Q: What does optB88-vdW//rev-vdW-DF2 give for the reaction Ni(PF3)* → Ni* + PF3* on Si-terminated NiSi2(111) (remark: the same calculation in rev-vdW-DF2 missed its lab check)?
A: The activation barrier from the adsorbed reactant is 1.12 eV.

Q: What does r²SCAN+rVV10//rev-vdW-DF2 give for the reaction Mo(N(CH3)2)4* → Mo(CH3NCH2)(N(CH3)2)3* + H* on Mo(110) precovered with 4.6 H per nm² (simulation cell of 1.75 nm² in the surface plane) (remark: the same calculation in rev-vdW-DF2 missed its lab check on clean surfaces' barriers)?
A: The activation barrier from the adsorbed reactant is 0.39 eV, the energy of the transition state relative to the gas-phase reactant is -3.83 eV and the energy of the transition state less that on the clean surface, both relative to the gas is 0.14 eV.

Q: What does rev-vdW-DF2 give for Ta(NH2)Br2* dissociation into TaBr2* + NH2* on the nitrogen-terminated (10-11) surface of ε-TaN (remark: this method missed its lab check)?
A: The activation barrier from the adsorbed reactant is 0.74 eV.

Q: What does optB88-vdW//rev-vdW-DF2 give for CH3CH(CH3)NH2* dissociation to CH3CH(CH3)NH* + H* on the NiAl(110) surface exposing both Al and Ni (remark: the same calculation in rev-vdW-DF2 missed its lab check)?
A: The activation barrier from the adsorbed reactant is 1.07 eV and the energy of the transition state relative to the gas-phase reactant is -0.13 eV.

Task: estimate the optB88-vdW//rev-vdW-DF2 result for the reaction CH3C(CH)OH* → CH3C(CH)O* + H* on Si-terminated CoSi2(111) (remark: the same calculation in rev-vdW-DF2 missed its lab check).
Answer: activation barrier from the adsorbed reactant 0.49 eV

Q: What does r²SCAN+rVV10//rev-vdW-DF2 give for cleavage of hydrogen from surface-bound SiHOCH3, with SiOCH3 and H both staying adsorbed, on TaSi2(10-12) terminated by silicon (remark: the same calculation in rev-vdW-DF2 missed its lab check; the surface itself rearranges)?
A: The activation barrier from the adsorbed reactant is 0.09 eV.

Q: What does r²SCAN+rVV10//rev-vdW-DF2 give for the surface reaction C2H6(ad) → 2 CH3(ad) on the Si-terminated (011) face of IrSi (lattice constants b < a < c) (remark: the same calculation in rev-vdW-DF2 missed its lab check)?
A: The activation barrier from the adsorbed reactant is 2.08 eV and the energy of the transition state relative to the gas-phase reactant is 1.78 eV.

Q: What does optB88-vdW//rev-vdW-DF2 give for the bond scission of adsorbed CH3CH(CH)NC(CH3)NCH(CH3)CH3 that gives CH3CH(CH)NC(CH3)NCH(CH2)CH3* and H* on cobalt (0001) (remark: the same calculation in rev-vdW-DF2 missed its lab check)?
A: The activation barrier from the adsorbed reactant is 0.82 eV.

Q: What does rev-vdW-DF2 give for bond cleavage in adsorbed SiI3OC(CH3)(CHC(CH3)(O)) yielding the adsorbates SiI2OC(CH3)(CHC(CH3)(O)) and I on the Si-terminated (011) facet of the MnP-type phase of RhSi (cell edges b < a < c) (remark: this method missed its lab check; a lower, chelated state may have been missed)?
A: The activation barrier from the adsorbed reactant is 0.34 eV.

Task: estimate the r²SCAN+rVV10//rev-vdW-DF2 result for the reaction NbHCp2* → NbH(Cp)* + (Cp)* on Si-terminated NbSi2(10-12) (remark: the same calculation in rev-vdW-DF2 missed its lab check; the barrier may be far too high, as the path may not begin at the reactant's lowest pose; the saddle is mainly another motion than the bond's breaking).
Answer: activation barrier from the adsorbed reactant 1.20 eV

Task: estimate the optB88-vdW//rev-vdW-DF2 result for the bond scission of adsorbed CH2C(O)CHNCH that gives CH2C(O)CHNC* and H* on copper (111) (remark: the same calculation in rev-vdW-DF2 missed its lab check).
Answer: activation barrier from the adsorbed reactant 1.04 eV

Task: estimate the RPBE//rev-vdW-DF2 result for the reaction Ti(CH3CH(CH3)O)4(NH3)* → Ti(CH3CH(CH3)O)3(NH3)* + CH3CH(CH3)O* on N/Ti-terminated TiN(100).
Answer: activation barrier from the adsorbed reactant 0.95 eV